First-principles data

crystal  space group  functional  E above hull [meV per atom]  calculated density [g/cm³]
CoHPO₃·H₂O  Pca2₁  r2SCAN+U+rVV10  11  2.96